1. Fe<sub>3</sub>Co<sub>2</sub> (R-3m): r²SCAN density 8.32 g/cm³, energy above competing phases 3 meV/atom, cohesive energy 4.88 eV/atom, states at Fermi level 0.17 per eV per atom
2. Zr<sub>5</sub>Pb<sub>3</sub>C (P6<sub>3</sub>/mcm): GGA-PBE volume 21.2 Å³/atom